Simulation summary

* RbTlFe₂Cl₈ (space group C2/m): r2SCAN+U+rVV10 electron density of states mass 18 m_e, effective density of conduction states at 300 K 1.9e+21 per cm³, distance to the next conduction band of its spin 0.00 eV, hole mass 6.0 m_e, hole density of states mass 5.3 m_e, effective density of valence states at 300 K 3.1e+20 per cm³
* K2In2SnO6 (space group C2/m): r²SCAN electron density of states mass 0.36 m_e, effective density of conduction states at 300 K 5.5e+18 per cm³, distance to the next conduction band 3.53 eV, hole mass 3.8 m_e, hole density of states mass 7.8 m_e, effective density of valence states at 300 K 5.5e+20 per cm³
* KNa2GaI4 (space group P2/m): r2SCAN+rVV10 electron density of states mass 0.71 m_e, effective density of conduction states at 300 K 1.5e+19 per cm³, distance to the next conduction band 0.64 eV, hole mass 1.5 m_e, hole density of states mass 4.0 m_e, effective density of valence states at 300 K 2e+20 per cm³
* Cs₂FeTiS₄ (space group Fddd): r2SCAN+rVV10 electron density of states mass 5.9 m_e, effective density of conduction states at 300 K 3.6e+20 per cm³, distance to the next conduction band of its spin 0.16 eV, hole mass 4.8 m_e, hole density of states mass 7.7 m_e, effective density of valence states at 300 K 5.3e+20 per cm³